[ωB97M-V/SMD//B3LYP-D4] solution-phase oxidation of the Si-Si linkage of SiF3-Si(GeH3)3 (a molecular cluster representing SiGe) by CH3C(O)OOH in water, 3 additional explicit water molecules, 1 M etchant, stepwise oxidation, alternative to the lowest pathway found (remark: this method missed its lab check): largest free energy barrier at 25 °C measured from the reactants or any preceding minimum = 49.9 kJ mol⁻¹
[DD-RSH-CAM] ordered Mg0.5Zn0.5O [Pmc2_1], substitutional K impurity at the Mg site, ordered alloy (remark: this method missed its lab check on levels): full width at half maximum of the emission band at room temperature for electron capture at charge 0 = 0.67 eV
[harmonic transition-state theory on r2SCAN+rVV10//rev-vdW-DF2] reaction Si3H8* + Br* → SiH3SiH2SiH2* + HBr* on Sc/Si-terminated ScSi(010) (axes c < a < b) (remark: the same calculation in rev-vdW-DF2 missed its lab check on barriers; an adsorbate has partly split; no saddle, and the path may rise further): log10 of the reverse rate constant in s⁻¹ at 300 °C, per site at unit coverages = 7.8
[transition-state theory with Eckart tunneling on PW6B95-D3(BJ)//ωB97X-D3(BJ)] Ta(CH3)3Cl2 + CH3C(O)OH → Ta(CH3C(O)O)(CH3)3Cl + HCl (protonolysis, gas phase) (remark: the same calculation in ωB97M-V missed its lab check on rates): log10 k at 100 °C (high-pressure limit, k in cm³ molecule⁻¹ s⁻¹) = -15.8, log10 k at 200 °C (high-pressure limit, k in cm³ molecule⁻¹ s⁻¹) = -15.7, log10 k at 300 °C (high-pressure limit, k in cm³ molecule⁻¹ s⁻¹) = -15.6, log10 k at 400 °C (high-pressure limit, k in cm³ molecule⁻¹ s⁻¹) = -15.5
[r2SCAN+rVV10] clean Ru(0001), band of the bend of OH bonded to three Ru (mixed with the antisymmetric Ru-O stretch of OH bonded to three Ru; 2 modes per cell) at the reacting site after the step H2O → OH* + H* (H2O dissociates at a bond to H), supercell cross-section 1.0 nm² (remark: such values missed their lab check in r2SCAN+rVV10; the product may have lower forms): intensity-weighted harmonic frequency ΣI_iω_i/ΣI_i = 467 1/cm, harmonic frequency ω of the deuterated analog (D for H) = 378 1/cm
[DFT-HSE06] ordered ZnSe0.25S0.75 [P-43m], Mg at an interstitial site, ordered alloy (remark: a lower state may be missing; the guest may have taken a host atom's site; a further charge may be stable; this method missed its lab check): lowest stable charge state = 0.00 e
[rev-vdW-DF2] α-cristobalite SiO2(101) with a single-silanol density of 4.9 nm⁻², band of the O-H stretch of weakly hydrogen-bonded OH bonded to Si (the lower in wavenumber of 2 such; 2 modes per cell) at the reacting site before the step O-HfCl3* + Me2NNH2 → O-HfCl2(NHNMe2)* + HCl (earlier: HfCl4 binds at O-H and loses Cl as HCl), supercell cross-section 1.6 nm² (remark: not checked against measurements): IIR per cell (E ⊥ surface) = 39 km/mol
[ωB97M-V/C-PCM//B3LYP-D4] Si–N bond-breaking reaction between OH⁻ and a cluster mimicking silicon nitride (Si(OH)3-NHSiH3) under aqueous conditions, with 2 extra explicit water molecules and 1 M etchant, via an associative route (remark: this method missed its lab check; in ωB97M-V/SMD it lies below a neighboring minimum, so is no barrier from that side): free energy of the third transition state (Si-N bond breaking with hydrogen transfer) with respect to the isolated reactants at 25 °C = 21.7 kJ mol⁻¹
[DFT-HSE06] wurtzite beryllium oxide, Ga at an interstitial site, most stable configuration on the diffusion path (remark: a rival form or path lies close; not checked against measurements): charge-state +1 relaxation volume, Fermi level pinned to the valence band edge = 20.4 Å3, relaxation volume in charge state +1 with the Fermi level at the conduction band minimum = 28.4 Å3
[r2SCAN ΔSCF on HSE06 geometries] Si4O5N2 on Si(001), Si atom (bonded to 1 F at 1.60 Å and 3 Si at 2.32 to 2.34 Å; bonded to the added F; 1.1 Å into the Si from the interface) at a Si dangling bond (backed by three Si, a model of the Pb1 centre) with added F (charge 0; 0.4 Å into the Si from the interface) in a stack (remark: atoms' shifts narrowly missed their lab check; one small model of the interface; the frozen core made Si's shifts 12% too large in test molecules): Si 2p chemical shift relative to the same atom in the absence of the defect = 1.04 eV
[DFT-r2SCAN] Ga-Zn-O in the amorphous phase (Ga:Zn at. ratio 1:1), O atom (bonded to 1 Ga and 3 Zn; 2.69 Å from the defect) at interstitial H (charge +1; as a hydroxyl; nearest metals Ga at 2.4 Å, Ga at 2.4 Å, Zn at 2.5 Å, Zn at 2.6 Å and Zn at 2.9 Å) (remark: such values missed their lab check; a learned potential made the glass): electric quadrupole coupling constant C_Q of the O-17 nucleus = 3.46 MHz, asymmetry parameter of the nuclear quadrupole interaction = 0.23
[r2SCAN+rVV10] Si2H6 adsorbed on hydroxylated bixbyite In2O3(111), with 3.4 bridging OH per nm², coverage 0.56 per nm², intact (remark: at best metastable, as a reacted form is lower in r2SCAN+rVV10; a bond of the surface opens): VL shift upon adsorption = 0.25 eV
[r2SCAN+rVV10] polar orthorhombic (Pca21) HfO2 with Y on 6.25% of the cation sites and compensating vacancies on 1.56% of the O sites, (001) film at -2% biaxial strain, one quasi-random Hf30Y2O63 cell, uniform polarization reversal with the polar and spacer layers swapping roles (remark: this method missed its lab check; real films switch at far lower fields): theoretical intrinsic coercivity from the steepest slope of the polarization-reversal path, forward = 14.9 MV/cm, backward-switching intrinsic Ec, from the steepest gradient of the energy–polarization path = 11.6 MV/cm
[PW6B95-D3(BJ)//ωB97X-D3(BJ)] the reactant complex of the gas-phase ligand exchange WH2Cp2 + Al(N(CH3)2)3 → WH(N(CH3)2)Cp2 + AlH(N(CH3)2)2, singlet (remark: not checked against measurements): enthalpy at 298 K with respect to the infinitely separated reactants = -66.5 kJ mol⁻¹
[rev-vdW-DF2] hydroxylated hexagonal La2O3(0001) surface with 10.0 OH/nm², band of the antisymmetric C-H stretch of CH3 bonded to Si (6 modes per cell) at the reacting site after the step O-H* + SiMe3(NMe2) → O-SiMe3* + HNMe2, supercell cross-section 1.2 nm² (remark: such values missed their lab check in r2SCAN+rVV10; one of several forms of this termination; the product may have lower forms): intensity-weighted harmonic frequency ΣI_iω_i/ΣI_i = 2989 1/cm
[LAK on r2SCAN geometries] amorphous In-Ga oxide (In:Ga = 2:1), O atom (bonded to 2 In and 1 Ga; 2.45 Å from the defect) (the lower in coupling of 2 such) at interstitial H (charge -1; as H on metal; nearest metals Ga at 1.6 Å, In at 2.1 Å, Ga at 3.0 Å, Ga at 3.1 Å and Ga at 3.4 Å) (remark: such values missed their lab check; a learned potential made the glass; usually not the lowest form at this charge): electric quadrupole coupling constant C_Q of the O-17 nucleus = 4.54 MHz
[PBEsol on r2SCAN geometries] interstitial Na in amorphous Ti35Al15N50, relaxation started from the biggest holes in the network, averaged over sites (remark: the same calculation in r2SCAN missed its lab check; a learned potential made the glass; the glass settled further at some sites; single hops understate the barrier to diffusion): single-hop diffusion barrier, easiest hop = 1.87 eV, saddle-point solution energy of the lowest-barrier hop vs. bulk Na = 2.24 eV
[HISS + one-dimensional multiphonon theory with HSE06 coupling] monoclinic hafnium oxide, complex of a substitutional Al impurity at the Hf site and a substitutional Al impurity at the Hf site, total magnetic moment 1 μB for q = -1 and 0 μB for q = -2, metastable configuration at q = -1 (remark: one charge is never the lowest (negative U); the host also self-traps holes; from an extrapolated curve; other routes probably dominate; such values missed their lab check badly, and real capture can be far faster): σp(T = 300 K) for direct multiphonon capture of a hole at a defect of charge -2 = 6.8e-16 cm²
[DD-RSH-CAM] cubic scandium oxide [Ia-3], substitutional As impurity at the O site (remark: an unsure finite-size correction; the carriers may be the host's own; a charge may not be stable; the host's gap may be too wide; this method missed its lab check): transition level ε(5+/7+) measured from the VBM = 1.36 eV, transition level ε(5+/7+) measured down from the CBM = 5.92 eV
[r2SCAN+rVV10] ordered InAs0.25P0.75 [P-43m], Au at an interstitial site, ordered alloy: Bader charge on Au for defect charge state q = +1 = -0.29 e
[r2SCAN+rVV10] lone Au ad-atom on Cu(110): minimum adatom–Cu distance in the ground-state adsorption geometry = 2.53 Å, Δz from the clean surface's topmost atom, at the most stable binding site = 1.33 Å, Bader partial charge at the energetically preferred site = -0.42 e, abs(ms) of the adatom from Hirshfeld partitioning, lowest-energy adsorption site = 0.00 μB
[r2SCAN on r2SCAN+rVV10 geometries] wurtzite ZnO(10-10) hydroxylated to 3.0 terminal and 3.0 bridging OH plus 3.0 adsorbed H2O per nm², C atom (in C5HF6O2; bonded to H and 2 C) of reacted hexafluoroacetylacetone (enol) (split into C5HF6O2 (on Zn) and H (on O)), coverage = 0.75/nm2 (remark: other products may be lower): Bader charge on C in the ground state = 0.01 e, final-state Bader charge of C, including the core-hole charge = -1.24 e, adsorbate Bader electron gain in the core-hole state (overstates charge transfer) = 0.14
[RPBE//r2SCAN+rVV10] (01-12) facet of InF3, ligand transfer F* + BCl3 → Cl* + BFCl2, which hands Cl to a top In atom (originally bonded to 6 F), 1.17 nm^2 surface supercell (remark: not checked against measurements): energy of the deepest minimum found relative to the separated reactants = -1.15 eV, ΔE_rxn from the most strongly bound state found to the separated products = 0.40 eV
[DFT-r2SCAN] interstitial oxygen near the interfaces of SiO2 on the polar basal faces of 4H-SiC, C-face (000-1) 4H-SiC/a-SiO2 interface 2, 5.0 Å on the SiO2 side, bonded to 2 Si in the 0 state and to 2 Si in the -2 state (remark: one site in one model; includes a wider rearrangement of the stack; the defect moves or rebonds away from this site; not converged with the cell's size; its depth differs with its charge; the same calculation in HSE06 missed its lab check): U_eff (q = -1) = 0.45 eV